O migration toward the Ni/Si-terminated (010) face of NiSi from just beneath it (axis order b < a < c, 1.7 nm⁻² of O, most stable site (depth ≤ 2.15 Å) to most stable surface site) was studied in rev-vdW-DF2 (remark: not checked against measurements; a whole plane shifted sideways, so it may depend on the slab's size; a lower route may have been missed; rough, as the saddle is mainly a motion of other atoms), where its ZPE-corrected barrier minus uncorrected barrier equals -0.02 eV and its frequency factor at 300 °C equals 7.9e+12 s⁻¹.
F penetration into Cu(100) (the most weakly bound atom of an adsorbed layer of 10.2 F atoms/nm² (6 per cell), with the others left on the surface, from its most stable site on the surface to that 2.15 to 4.3 Å deep) was studied in rev-vdW-DF2 (remark: not checked against measurements; a lower route may have been missed; rough, as the saddle is mainly a motion of other atoms; the saddle leads to a state with another adatom moved), where its ZPE-corrected barrier minus uncorrected barrier equals 0 eV and its frequency factor at 300 °C equals 1.7e+12 s⁻¹.